First-principles data

sodium copper sulfide NaCuS [No. 62]; HSE06; calculated band gap: 1.61 eV